Computed values

A free-standing 1.8 nm thick (111) film of Ni (space group Fm-3m) (9 atomic layers) was studied in PBEsol, where its relaxed interlayer distance between layers 1 and 2 from the top equals 1.973 angstrom, its relaxed interlayer distance between layers 2 and 3 from the top equals 1.998 angstrom and its relaxed interlayer distance between layers 3 and 4 from the top equals 2.002 angstrom.
A self-supporting film (orientation (11-20), thickness 1.13 nm) of hexagonal MoP (space group #187) (7 layers of atoms, upper face decorated with ordered hydrogen adatoms at an areal density of 5.6 nm⁻²) was studied in r2SCAN (remark: magnetic here, unlike the bulk, perhaps spuriously), where its relaxed interlayer distance between layers 1 and 2 from the top equals 1.607 angstrom, its relaxed interlayer distance between layers 2 and 3 from the top equals 1.598 angstrom and its relaxed interlayer distance between layers 3 and 4 from the top equals 1.628 angstrom.
Within r2SCAN, a self-supporting film (orientation (101), thickness 1.19 nm) of tetragonal MoSi2 (space group #139) (12 atomic planes, both surfaces ending in Si 0.99 Å above the adjacent Mo plane as cut, ordered H overlayer adsorbed on the upper surface at a coverage of 7.4 atoms nm⁻²) is found to have a relaxed interlayer distance between layers 1 and 2 from the top of 0.834 angstrom, a relaxed interlayer distance between layers 2 and 3 from the top of 0.967 angstrom and a relaxed interlayer distance between layers 3 and 4 from the top of 0.957 angstrom.
A self-supporting film (orientation (101), thickness 1.65 nm) of tetragonal Pt2Si (space group #139) (15-atomic-layer slab, Pt-terminated on both sides, unrelaxed spacing of 0.82 Å to the subsurface Si layer) was studied in r2SCAN, where its relaxed interlayer distance between layers 1 and 2 from the top equals 0.522 angstrom, its relaxed interlayer distance between layers 2 and 3 from the top equals 0.920 angstrom and its relaxed interlayer distance between layers 3 and 4 from the top equals 1.596 angstrom.
A self-supporting film (orientation (001), thickness 1.26 nm) of orthorhombic IrSi (space group #62) (16-atomic-layer slab, Si-terminated on both sides, unrelaxed spacing of 0.89 Å to the subsurface Ir layer) was studied in r2SCAN, where its relaxed interlayer distance between layers 1 and 2 from the top equals 0.790 angstrom, its relaxed interlayer distance between layers 2 and 3 from the top equals 0.445 angstrom and its relaxed interlayer distance between layers 3 and 4 from the top equals 0.941 angstrom.
A self-supporting film (orientation (11-20), thickness 1.4 nm) of trigonal Ni2Al3 (space group #164) (7-atomic-layer-thick film) was studied in r2SCAN, where its relaxed interlayer distance between layers 1 and 2 from the top equals 1.974 angstrom, its relaxed interlayer distance between layers 2 and 3 from the top equals 2.003 angstrom and its relaxed interlayer distance between layers 3 and 4 from the top equals 2.004 angstrom.
Within r2SCAN, a self-supporting film (orientation (112), thickness 0.66 nm) of tetragonal NbP (space group #109) (6-atomic-layer slab, asymmetric termination, ordered Cl adsorption on the Nb-terminated top side at a coverage of 3.4 × 10¹⁴ atoms/cm²) (remark: magnetic here, unlike the bulk, perhaps spuriously) is found to have a relaxed interlayer distance between layers 1 and 2 from the top of 0.210 angstrom, a relaxed interlayer distance between layers 2 and 3 from the top of 1.897 angstrom and a relaxed interlayer distance between layers 3 and 4 from the top of 0.365 angstrom.
Within r2SCAN, a free-standing 1.61 nm thick (10-10) film of TaSi2 (space group P6222) (23 atomic layers, both faces Si-terminated and cut 0.66 Å above the next Si layer) is found to have a relaxed interlayer distance between layers 1 and 2 from the top of 0.531 angstrom, a relaxed interlayer distance between layers 2 and 3 from the top of 0.662 angstrom and a relaxed interlayer distance between layers 3 and 4 from the top of 0.685 angstrom.
A self-supporting film (orientation (110), thickness 2.29 nm) of cubic OsSi (space group #221) (11-atomic-layer-thick film) was studied in r2SCAN, where its relaxed interlayer distance between layers 1 and 2 from the top equals 2.066 angstrom, its relaxed interlayer distance between layers 2 and 3 from the top equals 2.077 angstrom and its relaxed interlayer distance between layers 3 and 4 from the top equals 2.079 angstrom.